harmonic transition-state theory on RPBE//rev-vdW-DF2 predicts that dissociation of adsorbed CH2C(CH2)N into CH2C(CH)N* and H* on Si-terminated TaSi2(10-12) (remark: the surface itself rearranges) has a log10(k1/s⁻¹), forward step, T = 200 °C of 2.9, a log10(k1/s⁻¹), forward step, T = 300 °C of 4.7, a log10(k1/s⁻¹), forward step, T = 400 °C of 6.0 and a log10 of the site-normalized backward rate constant in s⁻¹ at unit coverages, 300 °C of 7.2.
RPBE//rev-vdW-DF2 predicts that the surface reaction Al(CH3)3F(ads) + RhF5(ads) → Al(CH3)2F(ads) + Rh(CH3)F5(ads) on Rh(111) (remark: this method puts whole depositions too far uphill; a bond is so stretched that an adsorbate may be little more than its pieces; a pose with a barely broken bond is lower) has a reaction energy for separately adsorbed reactants and products of -0.97 eV.
r2SCAN ΔSCF on HSE06 geometries gives a Si atom (bonded to 4 Si at 2.38 to 2.47 Å; 0.9 Å into the Si from the interface) in a stack of SiO2/Si(001) (remark: atoms' shifts narrowly missed their lab check; one small model of the interface; the frozen core made Si's shifts 12% too large in test molecules) a Si 2p BE shift (reference: mean Si⁰ peak position inside the Si layer) of 0.32 eV.
r2SCAN+rVV10 predicts that a stack of two identically oriented WSe2 monolayers gliding from the AbA BcB to the AbA CaC arrangement (biaxial strain ε = -2%, site order: bottom to top, uppercase = anion) (remark: this method missed its lab check) has a width of a shear stacking boundary according to the Frenkel-Kontorova model of 4.83 nm.
PBEsol ΔSCF on r2SCAN+rVV10 geometries gives a C atom (in C5H5Mg; bonded to H and 2 C, and to Zn of the surface) of reacted MgCp2 (split into C5H5Mg (on O and Zn) and C5H5 (on In)) on pristine surface of amorphous InGaZnO4 (surface coverage 0.86 nm⁻²) (remark: its lab check passed, but had no case like this; one small patch, and a learned potential made the glass; other products may be lower) a C 1s core ionization energy (relative to the vacuum level of the surface with no adsorbate, calibrated using one experimental peak) of 290.02 eV.
ωB97M-V//r2SCAN+rVV10 predicts that Ga(CH3)3/Cu2O(111) (clean surface) (coverage 0.81 per nm², reacted: split into GaC2H6 (on O) and CH3O (with O from the surface, unbound), 1 Ga-C bond opened) (remark: not checked against measurements; other products may be lower) has an adsorption energy with surface reaction, referenced to the gas-phase molecule (exothermic negative) of -2.10 eV.
RPBE//rev-vdW-DF2 gives an adlayer of TiCp on Si-terminated C54-TiSi2(111) (1.82 nm² cell) (remark: not checked against measurements) a ΔEf per adsorbate at 0.6 nm^-2 vs. Ti(s), CH4(g), H2(g), mean of 4.34 eV, a ΔEf per adsorbate at 1.1 nm^-2 vs. Ti(s), CH4(g), H2(g), mean of 4.37 eV, a ΔEf per adsorbate at 1.7 nm^-2 vs. Ti(s), CH4(g), H2(g), mean of 4.40 eV, a ΔEf per adsorbate at 2.2 nm^-2 vs. Ti(s), CH4(g), H2(g), mean of 4.44 eV, a ΔEf per adsorbate at 2.8 nm^-2 vs. Ti(s), CH4(g), H2(g), mean of 4.78 eV and a ΔEf per adsorbate at 3.3 nm^-2 vs. Ti(s), CH4(g), H2(g), mean of 5.13 eV.
DD-PBE0 gives N occupying the oxygen site in amorphous 5:1:6 In-Ga-Zn oxide (O site coordinated by two In (2.03, 2.09 Å) and two Zn (2.05, 2.44 Å) in the pristine host, Fermi level at CBM, relative to ½N2 and ½O2) (remark: a learned potential made the glass; not checked against measurements, and a related check on crystals missed; a single hole may be bound too weakly; one site in one model) a ΔEf (charge 0) of 4.90 eV.
HSE06 on r2SCAN geometries predicts that an In atom (with a share of the trapped electrons; neighbours O at 2.24, 2.32, 2.48 and 2.54 Å; H at 2.06 Å; nearest metal In at 2.82 Å; 2.06 Å from the defect) at an O vacancy holding one H (charge -1; as H on metal; the missing O was bonded to 1 In and 2 Zn; nearest metals Zn at 1.8 Å, Zn at 2.0 Å, In at 2.2 Å, In at 3.2 Å and Zn at 3.3 Å) in non-crystalline In-Zn oxide of metal composition In:Zn = 1:2 (remark: such values missed their lab check, which had only other elements; a learned potential made the glass; it may ionize in a larger cell; metals trap two of the electrons, and in HSE06 such forms are almost never as stable as charge +1) has a ¹¹⁵In NQCC (C_Q) of -278 MHz and a quadrupole asymmetry parameter η of 0.78.
r2SCAN-D4//ωB97X-D3(BJ) predicts that gaseous FeI2(CO)3 (name: tricarbonyldiiodoiron) (remark: not checked against measurements; the double hybrid and the other functionals disagree; probably a little low, as the bonds to iodine come out too short) has a VDE (anion) of 3.53 eV.
harmonic transition-state theory on rev-vdW-DF2 predicts that the reaction Al(C2H5)2* + TiBr4* → Al(C2H5)2Br* + TiBr3* on Al-terminated γ-TiAl(110) (remark: this method missed its lab check on barriers; the program warned about an electronic state; a reactant or product has no intact minimum) has a log10 of the site-normalized backward rate constant in s⁻¹ at unit coverages, 300 °C of 11.8.
rev-vdW-DF2 predicts that a single Ru adatom on bare wurtzite ZnO(10-10) (remark: the same calculation in r2SCAN+rVV10 missed its lab check on barriers; the adatom is metastable, as it's lower once it enters or rearranges the surface; it may sink or react before it hops; assumes that the spin changes freely along the path; functionals disagree on its spin) has a ΔE_hop, easy direction of 0.107 eV and an Ea for hopping along the second-fastest diffusion direction of 1.251 eV.